Computed values

Within r2SCAN on r2SCAN+rVV10 geometries, a C atom (bonded to N and 3 C; one of 2 alike) of intact adsorbed SiH2(NHtBu)2 on structurally distorted (100)-oriented cubic TaN with a bare surface (adsorbed at an areal density of 0.65/nm²) (remark: the thin slab distorts; the surface is metastable, as it has a lower form) is found to have a ground-state Bader charge of C of 0.35 e and an initial-state ΔBE(C 1s) range across like atoms (max − min) of 0.07 eV.